DFT results

With DFT (r2SCAN), we obtain for LaWO4 (space group C2/c) a mean distance from the W site to its 4 nearest neighbours of 1.912 Å.
With DFT-PBEsol, we obtain for CeWO4 (space group C2/c) a mean distance from the W site to its 4 nearest neighbours of 1.914 Å.